First-principles data

formula & symmetry & theory & result \\
\hline
Sc3Hf2Al3 & Immm & DFT (r2SCAN) & absorptive part of the interband relative permittivity at 0.5 eV 23; absorptive part of the interband relative permittivity at 0.75 eV 27; absorptive part of the interband relative permittivity at 1 eV 34; absorptive part of the interband relative permittivity at 1.25 eV 30; absorptive part of the interband relative permittivity at 1.5 eV 31; absorptive part of the interband relative permittivity at 2 eV 26 \\
Sr2Pt3CuSb4 & P-4m2 & DFT (r2SCAN) & absorptive part of the interband relative permittivity at 3 eV 10; absorptive part of the interband relative permittivity at 5 eV 7.6 \\